Relaxed structures from a DFT study of the reaction Si3H8(g) → Si3H7* + H* (dissociative adsorption) at neighbouring atoms of two dimers in one row (bare Si and bare Si) on otherwise H-covered Si(001)-2×1

They can include metastable forms and reference structures, such as a clean host or a free molecule. Learned potentials proposed many of the starting structures, and made any amorphous part.

A slab (H54Si115), relaxed in r2SCAN+rVV10 with the first 64 atoms held:
169
Lattice="15.3748 0 0 0 15.3748 0 0 0 27.5" pbc="T T F"
H 1.922 0.789 6
H 5.766 0.789 6
H 9.609 0.789 6
H 13.453 0.789 6
H 1.922 3.055 6
H 5.766 3.055 6
H 9.609 3.055 6
H 13.453 3.055 6
H 1.922 4.633 6
H 5.766 4.633 6
H 9.609 4.633 6
H 13.453 4.633 6
H 1.922 6.899 6
H 5.766 6.899 6
H 9.609 6.899 6
H 13.453 6.899 6
H 1.922 8.476 6
H 5.766 8.476 6
H 9.609 8.476 6
H 13.453 8.476 6
H 1.922 10.742 6
H 5.766 10.742 6
H 9.609 10.742 6
H 13.453 10.742 6
H 1.922 12.32 6
H 5.766 12.32 6
H 9.609 12.32 6
H 13.453 12.32 6
H 1.922 14.586 6
H 5.766 14.586 6
H 9.609 14.586 6
H 13.453 14.586 6
Si 1.922 1.922 6.968
Si 5.766 1.922 6.968
Si 9.609 1.922 6.968
Si 13.453 1.922 6.968
Si 1.922 5.766 6.968
Si 5.766 5.766 6.968
Si 9.609 5.766 6.968
Si 13.453 5.766 6.968
Si 1.922 9.609 6.968
Si 5.766 9.609 6.968
Si 9.609 9.609 6.968
Si 13.453 9.609 6.968
Si 1.922 13.453 6.968
Si 5.766 13.453 6.968
Si 9.609 13.453 6.968
Si 13.453 13.453 6.968
Si 0 1.922 8.327
Si 3.844 1.922 8.327
Si 7.687 1.922 8.327
Si 11.531 1.922 8.327
Si 0 5.766 8.327
Si 3.844 5.766 8.327
Si 7.687 5.766 8.327
Si 11.531 5.766 8.327
Si 0 9.609 8.327
Si 3.844 9.609 8.327
Si 7.687 9.609 8.327
Si 11.531 9.609 8.327
Si 0 13.453 8.327
Si 3.844 13.453 8.327
Si 7.687 13.453 8.327
Si 11.531 13.453 8.327
Si 3.873 0 9.683
Si 7.651 -0.001 9.684
Si 15.341 0.001 9.682
Si 3.882 3.845 9.69
Si 7.655 3.844 9.688
Si 11.559 3.843 9.685
Si 15.341 3.844 9.685
Si 3.875 7.685 9.682
Si 7.653 7.687 9.686
Si 11.563 7.686 9.683
Si 15.343 7.686 9.683
Si 3.877 11.531 9.683
Si 7.656 11.532 9.684
Si 11.57 11.535 9.677
Si 15.345 11.531 9.682
Si 11.56 15.372 9.687
Si 9.617 11.528 10.948
Si 1.92 0.002 10.958
Si 9.6 0.004 10.965
Si 1.923 3.845 10.957
Si 9.607 3.854 10.965
Si 1.922 7.684 10.958
Si 9.609 7.675 10.957
Si 1.924 11.529 10.958
Si 5.762 0.007 11.125
Si 13.453 0.006 11.122
Si 13.449 3.847 11.124
Si 5.771 3.856 11.14
Si 5.759 7.676 11.125
Si 13.454 7.68 11.121
Si 5.767 11.523 11.126
Si 13.456 11.529 11.12
Si 1.921 1.924 12.274
Si 9.607 1.928 12.277
Si 1.922 5.764 12.278
Si 9.588 5.77 12.296
Si 1.924 9.606 12.273
Si 9.631 9.609 12.257
Si 9.615 13.442 12.277
Si 1.919 13.453 12.27
Si 5.766 1.926 12.532
Si 13.451 1.926 12.526
Si 13.435 5.764 12.53
Si 5.761 9.598 12.519
Si 13.458 9.604 12.515
Si 5.745 13.452 12.517
Si 13.463 13.456 12.514
Si 5.79 5.774 12.558
Si 7.803 9.473 13.727
Si 0.107 1.924 13.766
Si 3.732 1.925 13.77
Si 7.797 1.944 13.774
Si 11.421 1.935 13.769
Si 0.097 5.76 13.758
Si 3.738 5.765 13.771
Si 11.406 5.786 13.776
Si 7.811 5.855 13.826
Si 0.106 9.607 13.758
Si 3.733 9.6 13.774
Si 11.438 9.564 13.757
Si 0.11 13.454 13.766
Si 3.725 13.453 13.77
Si 7.768 13.493 13.77
Si 11.439 13.466 13.76
Si 8.49 11.467 14.709
Si 10.873 11.514 14.939
Si 0.714 0.002 14.986
Si 3.122 0.003 14.988
Si 8.42 0.023 14.998
Si 10.827 0.007 14.987
Si 0.713 3.846 14.986
Si 3.121 3.846 14.991
Si 8.395 3.878 14.99
Si 10.805 3.857 14.988
Si 0.693 7.682 14.977
Si 3.095 7.678 14.984
Si 10.74 7.689 15.004
Si 0.712 11.528 14.981
Si 3.121 11.527 14.985
Si 8.322 7.722 15.227
H 5.599 9.358 15.921
H 11.396 7.707 16.348
H 7.978 11.293 16.346
H 0.175 3.844 16.379
H 3.652 3.841 16.386
H 7.886 3.822 16.394
H 11.345 3.843 16.38
H 0.159 7.687 16.372
H 3.59 7.671 16.396
H 0.174 11.53 16.374
H 3.653 11.538 16.38
H 11.25 11.526 16.384
H 0.177 15.373 16.379
H 3.657 15.371 16.383
H 7.881 15.37 16.39
H 11.358 15.369 16.382
H 5.971 5.948 16.647
Si 5.994 9.074 17.327
Si 7.893 10.374 17.656
Si 6.337 6.811 17.797
H 9.226 9.745 17.77
H 7.726 6.55 18.247
H 4.913 9.662 18.18
H 7.791 11.499 18.624
H 5.416 6.46 18.921

A slab (H54Si115), relaxed in r2SCAN+rVV10 with the first 64 atoms held:
169
Lattice="15.3748 0 0 0 15.3748 0 0 0 27.5" pbc="T T F"
H 1.922 0.789 6
H 5.766 0.789 6
H 9.609 0.789 6
H 13.453 0.789 6
H 1.922 3.055 6
H 5.766 3.055 6
H 9.609 3.055 6
H 13.453 3.055 6
H 1.922 4.633 6
H 5.766 4.633 6
H 9.609 4.633 6
H 13.453 4.633 6
H 1.922 6.899 6
H 5.766 6.899 6
H 9.609 6.899 6
H 13.453 6.899 6
H 1.922 8.476 6
H 5.766 8.476 6
H 9.609 8.476 6
H 13.453 8.476 6
H 1.922 10.742 6
H 5.766 10.742 6
H 9.609 10.742 6
H 13.453 10.742 6
H 1.922 12.32 6
H 5.766 12.32 6
H 9.609 12.32 6
H 13.453 12.32 6
H 1.922 14.586 6
H 5.766 14.586 6
H 9.609 14.586 6
H 13.453 14.586 6
Si 1.922 1.922 6.968
Si 5.766 1.922 6.968
Si 9.609 1.922 6.968
Si 13.453 1.922 6.968
Si 1.922 5.766 6.968
Si 5.766 5.766 6.968
Si 9.609 5.766 6.968
Si 13.453 5.766 6.968
Si 1.922 9.609 6.968
Si 5.766 9.609 6.968
Si 9.609 9.609 6.968
Si 13.453 9.609 6.968
Si 1.922 13.453 6.968
Si 5.766 13.453 6.968
Si 9.609 13.453 6.968
Si 13.453 13.453 6.968
Si 0 1.922 8.327
Si 3.844 1.922 8.327
Si 7.687 1.922 8.327
Si 11.531 1.922 8.327
Si 0 5.766 8.327
Si 3.844 5.766 8.327
Si 7.687 5.766 8.327
Si 11.531 5.766 8.327
Si 0 9.609 8.327
Si 3.844 9.609 8.327
Si 7.687 9.609 8.327
Si 11.531 9.609 8.327
Si 0 13.453 8.327
Si 3.844 13.453 8.327
Si 7.687 13.453 8.327
Si 11.531 13.453 8.327
Si 3.876 0 9.684
Si 7.655 0 9.684
Si 11.566 0 9.682
Si 15.343 0.001 9.683
Si 3.877 3.844 9.684
Si 7.655 3.844 9.685
Si 11.567 3.843 9.68
Si 15.344 3.844 9.683
Si 3.875 7.687 9.684
Si 7.655 7.688 9.687
Si 11.56 7.688 9.686
Si 15.341 7.687 9.684
Si 3.875 11.531 9.683
Si 7.655 11.53 9.686
Si 11.561 11.531 9.685
Si 15.341 11.532 9.683
Si 1.922 0.001 10.959
Si 9.611 0.001 10.954
Si 1.923 3.846 10.96
Si 9.614 3.842 10.952
Si 1.921 7.687 10.959
Si 9.607 7.688 10.967
Si 1.921 11.533 10.957
Si 9.608 11.527 10.965
Si 5.764 0.002 11.125
Si 13.454 0.001 11.123
Si 5.764 3.845 11.127
Si 13.455 3.842 11.121
Si 5.763 7.686 11.126
Si 13.452 7.687 11.124
Si 5.763 11.531 11.125
Si 13.452 11.534 11.122
Si 1.923 1.923 12.275
Si 9.611 1.922 12.269
Si 1.924 5.767 12.278
Si 9.614 5.762 12.271
Si 1.919 9.611 12.272
Si 9.616 9.608 12.295
Si 1.921 13.454 12.274
Si 9.612 13.453 12.272
Si 5.765 1.923 12.529
Si 13.453 1.922 12.525
Si 5.759 5.767 12.531
Si 13.453 5.761 12.522
Si 5.753 9.608 12.526
Si 13.454 9.613 12.521
Si 5.759 13.454 12.524
Si 13.453 13.456 12.524
Si 0.109 1.923 13.767
Si 3.734 1.925 13.771
Si 7.799 1.924 13.763
Si 11.422 1.922 13.765
Si 0.104 5.763 13.763
Si 3.732 5.769 13.782
Si 7.793 5.755 13.758
Si 11.426 5.763 13.764
Si 0.104 9.614 13.762
Si 3.726 9.611 13.773
Si 7.774 9.607 13.774
Si 11.438 9.611 13.776
Si 0.107 13.455 13.767
Si 3.732 13.455 13.769
Si 7.79 13.462 13.758
Si 11.425 13.456 13.765
Si 8.43 7.681 14.923
Si 8.423 11.535 14.923
Si 0.716 0.002 14.987
Si 3.125 0.002 14.989
Si 8.406 0.003 14.984
Si 10.813 0.001 14.985
Si 0.714 3.845 14.988
Si 3.122 3.844 14.995
Si 8.406 3.841 14.988
Si 10.815 3.843 14.986
Si 0.696 7.689 14.98
Si 3.099 7.693 14.988
Si 10.827 7.686 14.984
Si 0.711 11.533 14.986
Si 3.118 11.534 14.987
Si 10.821 11.534 14.984
H 5.76 9.506 15.962
H 5.853 6.066 16.232
H 0.18 0.001 16.381
H 3.659 0.001 16.383
H 7.867 0 16.376
H 11.348 0.002 16.379
H 0.175 3.845 16.38
H 3.654 3.84 16.391
H 7.87 3.833 16.381
H 11.351 3.842 16.379
H 0.161 7.69 16.374
H 3.599 7.711 16.397
H 11.346 7.676 16.383
H 0.177 11.53 16.38
H 3.648 11.534 16.384
H 11.343 11.545 16.382
Si 6.249 9.077 17.304
H 7.656 9.556 17.436
Si 6.137 6.742 17.527
H 7.42 6.221 18.068
H 5.047 6.37 18.47
H 3.505 9.759 18.756
H 5.047 11.619 18.807
Si 4.931 10.142 18.921
H 5.376 9.734 20.279

A slab (H54Si115), relaxed in r2SCAN+rVV10 with the first 64 atoms held:
169
Lattice="15.3748 0 0 0 15.3748 0 0 0 27.5" pbc="T T F"
H 1.922 0.789 6
H 5.766 0.789 6
H 9.609 0.789 6
H 13.453 0.789 6
H 1.922 3.055 6
H 5.766 3.055 6
H 9.609 3.055 6
H 13.453 3.055 6
H 1.922 4.633 6
H 5.766 4.633 6
H 9.609 4.633 6
H 13.453 4.633 6
H 1.922 6.899 6
H 5.766 6.899 6
H 9.609 6.899 6
H 13.453 6.899 6
H 1.922 8.476 6
H 5.766 8.476 6
H 9.609 8.476 6
H 13.453 8.476 6
H 1.922 10.742 6
H 5.766 10.742 6
H 9.609 10.742 6
H 13.453 10.742 6
H 1.922 12.32 6
H 5.766 12.32 6
H 9.609 12.32 6
H 13.453 12.32 6
H 1.922 14.586 6
H 5.766 14.586 6
H 9.609 14.586 6
H 13.453 14.586 6
Si 1.922 1.922 6.968
Si 5.766 1.922 6.968
Si 9.609 1.922 6.968
Si 13.453 1.922 6.968
Si 1.922 5.766 6.968
Si 5.766 5.766 6.968
Si 9.609 5.766 6.968
Si 13.453 5.766 6.968
Si 1.922 9.609 6.968
Si 5.766 9.609 6.968
Si 9.609 9.609 6.968
Si 13.453 9.609 6.968
Si 1.922 13.453 6.968
Si 5.766 13.453 6.968
Si 9.609 13.453 6.968
Si 13.453 13.453 6.968
Si 0 1.922 8.327
Si 3.844 1.922 8.327
Si 7.687 1.922 8.327
Si 11.531 1.922 8.327
Si 0 5.766 8.327
Si 3.844 5.766 8.327
Si 7.687 5.766 8.327
Si 11.531 5.766 8.327
Si 0 9.609 8.327
Si 3.844 9.609 8.327
Si 7.687 9.609 8.327
Si 11.531 9.609 8.327
Si 0 13.453 8.327
Si 3.844 13.453 8.327
Si 7.687 13.453 8.327
Si 11.531 13.453 8.327
Si 3.872 0.001 9.681
Si 7.651 -0.001 9.682
Si 15.34 0.001 9.681
Si 3.883 3.845 9.69
Si 7.656 3.844 9.688
Si 11.56 3.843 9.686
Si 15.34 3.843 9.684
Si 3.875 7.685 9.682
Si 7.653 7.688 9.686
Si 11.561 7.687 9.686
Si 15.341 7.686 9.683
Si 3.879 11.53 9.684
Si 7.657 11.531 9.684
Si 11.57 11.534 9.679
Si 15.345 11.531 9.682
Si 11.561 15.373 9.686
Si 1.919 0.003 10.957
Si 9.602 0.008 10.962
Si 1.922 3.844 10.956
Si 9.607 3.855 10.965
Si 1.921 7.684 10.956
Si 9.606 7.678 10.962
Si 1.924 11.527 10.958
Si 9.617 11.526 10.95
Si 5.761 0.009 11.121
Si 13.453 0.006 11.123
Si 13.449 3.848 11.125
Si 5.773 3.856 11.14
Si 5.759 7.675 11.125
Si 13.453 7.68 11.123
Si 5.769 11.52 11.127
Si 13.456 11.527 11.122
Si 1.921 1.924 12.274
Si 9.606 1.929 12.277
Si 1.919 5.764 12.274
Si 9.588 5.77 12.296
Si 1.924 9.604 12.275
Si 9.625 9.611 12.27
Si 9.619 13.445 12.27
Si 1.917 13.454 12.267
Si 5.767 1.925 12.531
Si 13.45 1.926 12.526
Si 13.434 5.764 12.532
Si 5.767 9.595 12.524
Si 13.456 9.603 12.519
Si 5.745 13.454 12.508
Si 13.463 13.455 12.515
Si 5.795 5.774 12.557
Si 0.107 1.924 13.766
Si 3.733 1.925 13.768
Si 7.796 1.943 13.774
Si 11.42 1.936 13.769
Si 0.098 5.761 13.758
Si 3.738 5.764 13.761
Si 11.405 5.787 13.777
Si 7.815 5.861 13.829
Si 7.798 9.45 13.753
Si 0.107 9.605 13.762
Si 3.737 9.595 13.773
Si 11.437 9.56 13.764
Si 0.11 13.454 13.767
Si 3.726 13.458 13.761
Si 7.768 13.496 13.756
Si 11.439 13.466 13.759
Si 8.487 11.467 14.677
Si 10.868 11.513 14.937
Si 0.715 0.002 14.986
Si 3.123 0.003 14.986
Si 8.42 0.019 14.994
Si 10.826 0.007 14.985
Si 0.715 3.846 14.985
Si 3.123 3.848 14.986
Si 8.391 3.879 14.986
Si 10.802 3.858 14.987
Si 0.7 7.68 14.981
Si 3.103 7.673 14.985
Si 10.734 7.685 15.009
Si 0.714 11.527 14.981
Si 3.121 11.53 14.968
Si 8.314 7.706 15.272
H 5.489 9.451 16.135
H 11.407 7.701 16.345
H 7.943 11.341 16.335
H 0.179 3.844 16.379
H 3.657 3.846 16.381
H 7.876 3.833 16.389
H 11.342 3.842 16.38
H 0.165 7.684 16.375
H 3.611 7.655 16.39
H 0.191 11.529 16.38
H 11.231 11.532 16.386
H 3.659 11.558 16.363
H 0.18 15.372 16.38
H 3.66 15.367 16.38
H 7.878 15.359 16.386
H 11.356 15.368 16.381
Si 5.869 9.35 17.568
Si 7.825 10.615 17.735
H 6.177 7.948 17.934
H 9.121 9.935 17.949
H 2.846 9.777 18.515
H 7.749 11.83 18.588
Si 4.188 10.249 18.941
H 4.218 11.733 18.908
H 4.437 9.805 20.338
